Calculations on a Si dangling bond (backed by three O) with B in place of the Si near the interface of SiO2 on Si(001) (model 2) (2.6 Å into the amorphous SiO2 from interface 1) with HSE (remark: one site in one model) yield a net spin polarization N↑ − N↓ in charge state 0 of 0.00 μ_B, a distance from the B atom to its nearest bonded neighbor, O, in the 0 charge state of 1.354 Å and an atomic charge of B in the intrinsic atomic orbital basis, charge state 0 of 0.70 e.

With rev-vdW-DF2//r2SCAN+rVV10, we obtain for the reaction Ga(C2H5)2* + F* + C2H6(g) → Ga(C2H5)3* + HF(g) at a top Ga atom (originally bonded to 6 F) on GaF3(01-12) at its sixfold site (2.01 nm² cell) (remark: not checked against measurements; a state may be metastable) a ligand-uptake reaction energy of 1.09 eV.

Calculations on the surface step Si₂H₆* + F* → SiH₃SiH₂* + HF* on the Si-terminated (112) surface of tetragonal WSi₂ with 14.5 pre-adsorbed F per nm² (simulation cell of 1.24 nm² in the surface plane) with r2SCAN+rVV10//rev-vdW-DF2 (remark: the same calculation in rev-vdW-DF2 missed its lab check on clean surfaces' barriers; the layer has a lower arrangement that the search missed; the surface itself rearranges; the layer rearranges into a higher form than its reference, and a lower one may exist; may include a further rebuilding of the surface) yield a change in apparent activation energy relative to the clean surface, both measured from the gas phase of 1.80 eV.

With HSE06-D3(BJ)//r2SCAN+rVV10, we obtain for a neutral Se atom on Ge's site in Cl-covered Ge(001)-2×1 (1.28 nm² cell) (remark: r2SCAN+rVV10 missed its lab check; includes a rearrangement of the surface) an E(layer 3, under a dimer row) − E(layer 9) of -0.88 eV.

Calculations on the band of the O-H stretch of weakly hydrogen-bonded OH bonded to Si (one mode per cell) at the reacting site after the step Si-O-H* + HfCl4 → Si-O-HfCl3* + HCl (earlier: SiCl4 binds at O-H and loses Cl as HCl, then H2O replaces the grafted group's Cl with OH, releasing HCl (three times)) on α-cristobalite SiO2(101) with 4.9 single silanols per nm² (1.6 nm² cell) with rev-vdW-DF2 (remark: not checked against measurements; the product may have lower forms) yield an IR band intensity per simulation cell (electric field along the surface normal) of 50 km/mol.

With RPBE//r2SCAN+rVV10, we obtain for the removal of one surface atom as Si(g) on Si(100) slab with N surface coverage of 3.4 atoms per square nanometre, built from the bare p(2×2) surface with buckled dimers (lateral cell area of 1.18 nm²) (remark: not checked against measurements; a rebuilt layer, which a real surface needn't reach; an upper bound) an energy of removal at the most favourable site found, using surface ligands where any are needed of 4.93 eV.

With RPBE on rescaled r2SCAN geometries, we obtain for the Mn-F complex (substitutional Mn and off-center substitutional F on two Al sites) in cubic aluminum (Fm-3m) (108-site cell, d_pair = 3.41 Å, site-to-site distance 3.99 Å, 2 host neighbors in common, CN(F–Al) = 3) (remark: the same calculation in r2SCAN missed its lab check on indium's pairs in Cu and Ag; may include binding to the vacancy beside F; may not be converged with the k-mesh) a pair binding energy (positive when binding is favorable) of 0.061 eV.

Calculations on Pca2₁ Hf₀.₅Zr₀.₅O₂ with 3.12% La on cation sites and 1.56% F on anion sites (cell and ions relaxed to zero stress, single Zr₁₆Hf₁₅LaO₆₃F SQS cell) with HSE06 on r2SCAN+rVV10 geometries (remark: not checked against measurements) yield a calculated electronic band gap (counting any defect levels) of 5.69 eV.

With GGA-PBEsol, we obtain for the band of the Si-H stretch of SiH2 bonded to C and Si (2 modes per cell) at the reacting site after the step SiH3CH3(g) → SiH2CH3* + H* (at the two atoms of one dimer (bare Si and bare Si)) on bare Si₀.₂₅Ge₀.₇₅(001)-2×1 (lateral cell size 2.5 nm²) (remark: the product may have lower forms) an intensity-weighted centroid of the harmonic frequencies of 2118 cm⁻¹.

With GGA-PBEsol, we obtain for polar Pca2₁ Hf₀.₅Zr₀.₅O₂ with cation-site fractions of 12.5% Sc and 6.25% W (zero stress, one Hf₁₃Zr₁₃Sc₄W₂O₆₄ SQS supercell, best unconstrained minimum-energy path found for switching 32 f.u.) (remark: not checked against measurements) an energy barrier for polarization reversal of 27.5 meV per formula unit.

With PBE0-D3(BJ) on r2SCAN+rVV10 geometries, we obtain for one Kr atom in La₂Si₂O₇ (amorphous) (lowest-energy solute site in one amorphous cell, centred 2.49 Å from the nearest atom of the solute-free host, minimum solute–host separation r(Kr–O) = 2.70 Å) (remark: not checked against measurements; a learned potential made the glass) a ΔE_sol (free gas → dissolved state, negative if exothermic) of 1.01 eV.

Calculations on cubic cadmium telluride (F-43m) (under [111] uniaxial compressive stress) with r²SCAN yield a change in volume when compressed to 12% strain of -5.4 %, a change in volume when compressed to 14% strain of -6.4 %, a change in volume when compressed to 16% strain of -7.6 %, a change in volume when compressed to 18% strain of -8.8 %, a change in volume when compressed to 20% strain of -10.0 % and a change in volume when compressed to 22% strain of -11.4 %.

With RPBE on r2SCAN geometries, we obtain for Irᵢ migration in hexagonal titanium diboride (P6/mmm) (remark: not checked against measurements; may not be converged with the cell's size) a solution energy at the highest saddle point, relative to bulk Ir of 11.34 eV.

With DLPNO-CCSD(T)/CBS//B3LYP-D4 plus ωB97M-V/SMD solvation, we obtain for the aqueous cleavage of the Mo-O bond of MoO2(OH)-OMoO2OH (a cluster model of MoO3) by F⁻ (3 further explicit waters, etchant at 1 mol/L, a path on which the metal first binds the new group) (remark: this method missed its lab check; includes the metal's uptake of water; the metal may hold too few waters; forms with a further bridge, which can be much lower, were left out) a G(intermediate) − G(separated reactants) at 25 °C (bond intact, new non-aqua ligand on the metal) of -52.3 kJ mol⁻¹, a free energy of the second transition state (Mo–O bond breaking and hydrogen transfer) with respect to the isolated reactants at 25 °C of 1.6 kJ mol⁻¹ and a ΔG of the product complex vs. separated reactants (25 °C) of -24.4 kJ mol⁻¹.

Calculations on the reaction O-Zr(OMe)3* + H2O → O-Zr(OH)(OMe)2* + MeOH (co-reactant's ligand exchange; following O-H* + Zr(OMe)4 → O-Zr(OMe)3* + MeOH; the grafted Zr is bonded to two O of the surface) on hydroxylated m-ZrO₂(-111) surface with 4.5 nm⁻² of bridging OH (periodic cell with a 1.33 nm² cross section) with r2SCAN+rVV10 yield an ε_HOMO of the starting slab relative to the vacuum level of -6.11 eV, a pre-reaction slab LUMO (vs. vacuum) of -1.67 eV and a Δμz per cell at the TS relative to the surface before reaction (z along the outward normal) of 0.02 e Å.

Calculations on the aqueous reaction Si(NH₂)₂(OH)-NHSiH₃ + F⁻ (Si–N cleavage, SiN_x cluster model) (no extra explicit waters, [etchant] = 1 mol/L, by an associative mechanism) with ωB97M-V/SMD//B3LYP-D4 (remark: this method missed its lab check; with so few waters the separated reactants lie too high, so the etchant seems too reactive) yield a relative electronic energy of the pre-reactive complex (separated reactants set to zero) of -48.5 kJ mol⁻¹, a ΔE_elec of TS1 (Si-F formation) vs. separated reactants of -22.2 kJ mol⁻¹, an electronic energy of the adduct intermediate relative to the separated reactants of -62.7 kJ mol⁻¹, a relative electronic energy of transition state 2 (Si-N scission and H transfer, separated reactants as zero) of 22.4 kJ mol⁻¹ and a product complex (PC) electronic energy relative to infinitely separated reactants of -62.1 kJ mol⁻¹.